crystal; space group; method; result
Li7Zn5Ge3; P-43m; DFT (PBEsol); volume 14.5 Å³/atom
W3Se4S2; P-6m2; rev-vdW-DF2; net magnetic moment 0.00 μB/atom
Tl2Be5S6; P-4m2; HSE06 hybrid DFT; computed band gap 2.64 eV
RhTe6I3; R-3c; r2SCAN+D4; distance from the holes' edge to the other spin's 0.00 eV